DFT results

With evGW0@r²SCAN, we obtain for Cd₂GeSiP₄ (I4̄, No. 82) a calculated E_g of 2.05 eV.

Calculations on a (101)-oriented surface of CdSe (cadmium(II) selenide) (P4₂/mnm, No. 136) (11.2 Å film) with DFT-LDA yield an IP of 5.92 eV. In the lab, CdSe (P63mc) shows an ionisation energy of 6.65 eV.

Calculations on the (100) surface of SrPdSb (I41md) (11.2 Å film) with DFT-LDA yield an electronic density of states near the Fermi level (within about 0.2 eV) of 0.524 states/eV per atom.

With HSE06 hybrid DFT, we obtain for HgZnTe₂ (P3m1, No. 156) a calculated E_g of 0.84 eV.

Calculations on Sr₃Pt₄Al₄ (I4̄2m, No. 121) with r2SCAN meta-GGA yield an electronic density of states near the Fermi level (within about 0.4 eV) of 0.423 states/eV per atom.

Calculations on a 2D sheet of Sb₄S₃Te₃ (P2/m, No. 10) (3 layers) with r²SCAN+D3(BJ) yield an IP of 4.92 eV.

Calculations on Cs₂Cu₂Cd₂Se₃S (Cm, No. 8) with r2SCAN meta-GGA yield a volume per atom of 29.4 Å³/atom.

With DFT (PBEsol), we obtain for a neutral Sc-on-Se antisite (site 2 of 3) in Sc₆Se₅S (C2/m, No. 12) (36-atom cell) an electronic density of states near the Fermi level (within about 0.4 eV) of 0.567 states/eV per atom.